1. Mg2H2SnO5 (Imm2): DFT (PBEsol) density 2.986 g/cm³, mean distance to the nearest neighbour 1.613 Å, lattice constant a 9.256 Å, lattice constant b 10.97 Å, lattice constant c 5.460 Å, mean distance from the Sn site to its 4 nearest neighbours 1.956 Å